{"compound": "Ta2AlC/SiGe(100) Schottky contact", "method": "r²SCAN with HSE06 band edges", "remark": "this method failed its lab check", "ΦBn [eV]": 0.56, "ΦBp [eV]": 0.48}